Simulation summary

## SnTiHf<sub>2</sub>S<sub>8</sub> (C2/m, #12), two-dimensional (2D) nanosheet, number of layers: 1
optB88-vdW results
E<sub>vac</sub> − E<sub>CBM</sub>: 6.2 eV

## V8Co (I4/mmm), (110) surface, 12.3 Å film
HSE06 results
vacuum work function: 5.0 eV

## Al<sub>3</sub>In<sub>2</sub>PAs<sub>4</sub> (Cm, #8), (010) surface, thickness t = 8.2 Å
PBEsol results
surface energy per unit area: 0.7 J/m²

## ZnNi<sub>4</sub>U (F-43m, #216), Ga at the Zn position, 1 out of 4
HLE17 results
density of electronic states g(E) within roughly 0.4 eV on either side of the Fermi level: 1.929 states/eV per atom

## CaMnNiP2 (I-4m2), (100) surface, 3.8 Å film
PBEsol+SOC results
surface energy per unit area: 1.6 J/m²

## CdAg<sub>2</sub>SiS<sub>4</sub> (I-42m, #121), (100) surface, thickness t = 8.3 Å
PBEsol results
E<sub>vac</sub> − E<sub>CBM</sub>: 5.4 eV

## Al<sub>2</sub>NiTi (P4/mmm, #123), neutral Al monovacancy, pure-element reservoirs, 32-atom supercell
r²SCAN results
energy of formation: 3.1 eV

## Ga<sub>2</sub>La (Cmmm, #65), Y at the La position, 25% Y doping, -2.4% biaxial strain in the (11-20) plane
PBEsol results
unit-cell parameter a: 4.267 Å
unit cell dimension b: 7.262 Å
c-axis lattice parameter: 4.263 Å
average of the 12 shortest interatomic distances from the doping site: 3.232 Å
volumetric strain based on volume per atom: -1.192 %

## chalcopyrite InCuTe<sub>2</sub>, Cd at the Cu position, 1 out of 8
SCAN+rVV10 results
theoretical HOMO-LUMO gap: 0.000 eV

## Mo<sub>5</sub>W<sub>4</sub>Nb (P4/mmm, #123)
PBEsol results
elastic tensor component C<sub>33</sub>: 509.9 GPa
elastic tensor component C<sub>44</sub>: 119.8 GPa
Poisson's ratio (Voigt–Reuss–Hill average): 0.294
v<sub>L</sub> (polycrystal): 5.822 km s⁻¹
v<sub>t</sub> (polycrystal): 3.143 km s⁻¹
θ<sub>D</sub> from elastic constants: 417.4 K

## CoMgAs (Pnma, #62), (110) surface, thickness t = 6.7 Å
PBEsol results
density of electronic states g(E) within roughly 0.2 eV on either side of the Fermi level: 0.758 states/eV per atom
degree of spin polarisation around E<sub>F</sub>: -20.83 %
maximum atom-resolved spin moment: 0.966 Bohr magnetons

## NbTl<sub>2</sub>CsTe<sub>3</sub>Se (Cm, #8)
PET-OMat-S (machine-learned potential) results
isotropic shear modulus μ (Hill approximation): 5.62 GPa
Young's modulus E in the Hill approximation: 14.71 GPa
highest Γ-point phonon frequency of the simulation cell: 303.0 1/cm
ΔH<sub>mix</sub> relative to CsTl<sub>2</sub>NbTe<sub>4</sub> (I-42m) and CsTl<sub>2</sub>NbSe<sub>4</sub> (I-42m): -5.682 meV atom⁻¹
Poisson's ratio (Voigt–Reuss–Hill average): 0.310
v<sub>L</sub> (polycrystal): 1.899 km s⁻¹